{"formula": "diindium trisulfide (In₂S₃)", "sg": "Cc, #9", "case": "-4.5% strain along [010], no Poisson relaxation", "xc": "mBEEF", "reciprocal of the direction-averaged inverse hole effective mass [mₑ]": 1.122}
{"formula": "hemusite (Cu₆SnMoS₈)", "case": "at 8 gigapascals", "xc": "PBEsol", "reciprocal of the direction-averaged inverse hole effective mass [mₑ]": 0.390}
{"formula": "carbonyl sulphide (COS)", "sg": "R3m, #160", "xc": "PBEsol+D3(BJ)", "reciprocal of the direction-averaged inverse hole effective mass [mₑ]": 4.309}
{"formula": "thoreaulite (Ta₂SnO₆)", "case": "(010)-plane biaxial strain: -1.5%", "xc": "GLLB-SC", "reciprocal of the direction-averaged inverse hole effective mass [mₑ]": 1.246}
{"formula": "Pb2HgS2Te", "sg": "Cm", "xc": "WC", "remark": "doubtful", "reciprocal of the direction-averaged inverse hole effective mass [mₑ]": 0.313}
{"formula": "Zn₃Al₃Si₂TaO₁₄", "sg": "P321, #150", "xc": "r²SCAN", "remark": "doubtful", "reciprocal of the direction-averaged inverse hole effective mass [mₑ]": 5.686}
{"formula": "InGaS₃", "sg": "P6₁, #169", "case": "-4.5% strain along [0001], no Poisson relaxation", "xc": "r²SCAN", "reciprocal of the direction-averaged inverse hole effective mass [mₑ]": 1.555, "strain energy [meV/atom]": 11.30, "longitudinal stress in uniaxial tension (+) or compression (−) [GPa]": -3.373}
{"formula": "Pb4SSe2Te", "sg": "R3m", "xc": "PBEsol", "remark": "doubtful: the gap is so narrow that the bands may be inverted", "reciprocal of the direction-averaged inverse hole effective mass [mₑ]": 0.103}
{"formula": "C₇H₈N₄Se", "sg": "P2₁, #4", "xc": "r2SCAN+rVV10", "reciprocal of the direction-averaged inverse hole effective mass [mₑ]": 3.313}
{"formula": "ScGaNb₂O₈", "sg": "P-1, #2", "case": "(010)-plane biaxial strain: +3%", "xc": "PBEsol", "reciprocal of the direction-averaged inverse hole effective mass [mₑ]": 1.969, "strain energy [meV/atom]": 19.25, "half-trace of the in-plane stress tensor (compression negative) [GPa]": 9.443}
{"formula": "Cs2CaMn2Te4", "sg": "C2/m", "case": "+2.4% biaxial strain in the (010) plane, other dimensions held", "xc": "PBEsol", "remark": "doubtful", "reciprocal of the direction-averaged inverse hole effective mass [mₑ]": 0.543}
{"formula": "Cs₂GaH₄F", "sg": "P4/mmm, #123", "xc": "r²SCAN", "reciprocal of the direction-averaged inverse hole effective mass [mₑ]": 0.815, "median of the optical transition energies [eV]": 8.649}
{"formula": "CdMg7S6Se2", "sg": "P3m1", "case": "+3% biaxial strain in the (0001) plane, other dimensions held", "xc": "PBEsol", "reciprocal of the direction-averaged inverse hole effective mass [mₑ]": 0.662, "strain energy [meV/atom]": 15.73, "half-trace of the in-plane stress tensor (compression negative) [GPa]": 3.430}
{"formula": "PtSSe", "sg": "P6₃mc, #186", "xc": "SCAN+rVV10", "reciprocal of the direction-averaged inverse hole effective mass [mₑ]": 1.153}
{"formula": "Rb₄AgH₅", "sg": "R-3m, #166", "xc": "PBEsol", "reciprocal of the direction-averaged inverse hole effective mass [mₑ]": 0.904}
{"formula": "Pb₂Lu₂O₅", "sg": "P4/mmm, #123", "xc": "SOGGA", "reciprocal of the direction-averaged inverse hole effective mass [mₑ]": 0.421}
{"formula": "beta-Y₂NCl₃", "sg": "C2/m, #12", "case": "uniaxial strain ∥ [010]: +1.2%", "xc": "r²SCAN", "reciprocal of the direction-averaged inverse hole effective mass [mₑ]": 2.633, "strain energy [meV/atom]": 0.832, "longitudinal stress in uniaxial tension (+) or compression (−) [GPa]": 1.038}
{"formula": "CsKNaYCl₆", "sg": "F-43m, #216", "xc": "TPSS", "remark": "doubtful", "reciprocal of the direction-averaged inverse hole effective mass [mₑ]": 1.819}
{"formula": "ordered RbMg₀.₅Hg₀.₅F₃", "sg": "Fm-3m, #225", "xc": "PBEsol+D3", "remark": "doubtful", "reciprocal of the direction-averaged inverse hole effective mass [mₑ]": 3.918}
{"formula": "carbon dioxide (CO₂)", "sg": "C2/c, #15", "case": "at 6 gigapascals", "xc": "LDA", "reciprocal of the direction-averaged inverse hole effective mass [mₑ]": 2.218}
{"formula": "CsPCl₆", "sg": "F-43m, #216", "xc": "WC", "remark": "doubtful", "reciprocal of the direction-averaged inverse hole effective mass [mₑ]": 3.626}
{"formula": "Hf2RuPdP2", "sg": "P-4m2", "xc": "MS1", "reciprocal of the direction-averaged inverse hole effective mass [mₑ]": 0.601}
{"formula": "ordered Sn₀.₅Ge₀.₅Se", "sg": "Pm, #6", "case": "uniaxial strain ∥ [010]: -0.75%", "xc": "r2SCAN+rVV10", "reciprocal of the direction-averaged inverse hole effective mass [mₑ]": 0.339, "strain energy [meV/atom]": 0.224, "longitudinal stress in uniaxial tension (+) or compression (−) [GPa]": -0.380}
{"formula": "C6H12Te2", "sg": "P-1", "xc": "r2SCAN+D3(BJ)", "reciprocal of the direction-averaged inverse hole effective mass [mₑ]": 1.857}
{"formula": "PtN2", "sg": "Pa-3", "case": "+1.5% uniaxial strain along [001]", "xc": "HSE06", "remark": "doubtful", "reciprocal of the direction-averaged inverse hole effective mass [mₑ]": 0.273}
{"formula": "CsO₂Cl", "sg": "Cmcm, #63", "xc": "PBEsol", "reciprocal of the direction-averaged inverse hole effective mass [mₑ]": 1.981}
{"formula": "CaAgTeF", "sg": "P4/nmm, #129", "xc": "WC", "remark": "doubtful", "reciprocal of the direction-averaged inverse hole effective mass [mₑ]": 0.414}
{"formula": "Au2CdSiSeTe3", "sg": "P1", "xc": "r²SCAN", "reciprocal of the direction-averaged inverse hole effective mass [mₑ]": 0.866}
{"formula": "ordered Ga₀.₆₂₅Al₀.₃₇₅Te₀.₃₇₅Se₀.₆₂₅", "sg": "P3m1, #156", "case": "at 0.5 gigapascals", "xc": "LDA", "reciprocal of the direction-averaged inverse hole effective mass [mₑ]": 0.212}
{"formula": "LiSb₃O₄Br₂", "sg": "Amm2, #38", "case": "(100)-plane biaxial strain: +2%", "xc": "PBEsol", "reciprocal of the direction-averaged inverse hole effective mass [mₑ]": 0.914, "strain energy [meV/atom]": 5.147, "half-trace of the in-plane stress tensor (compression negative) [GPa]": 2.273}
{"formula": "CIN", "sg": "Pmmn, #59", "xc": "rVV10", "reciprocal of the direction-averaged inverse hole effective mass [mₑ]": 1.031, "G_VRH [GPa]": 6.68, "VRH-averaged elastic modulus E [GPa]": 17.26, "isotropic Poisson ratio (VRH)": 0.292}
{"formula": "CH2N4", "sg": "P1", "xc": "LDA", "remark": "doubtful", "reciprocal of the direction-averaged inverse hole effective mass [mₑ]": 3.108}